Simulation summary

| formula | symmetry | theory | remark | E_form [eV per atom] |
|---|---|---|---|---|
| HfZrTiS6 | R3 | rSCAN | doubtful: it includes the strain energy of another functional's geometry | -1.70 |
| PdNiCo2Sn4 | P-3m1 | vdW-DF-C09 | - | -0.15 |
| PtIrNiAl | R3m | DFT-r2SCAN | doubtful: it includes the strain energy of another functional's geometry | -0.27 |
| AuInO2 | P4mm | DFT (LDA) | doubtful: it includes the strain energy of another functional's geometry | -0.48 |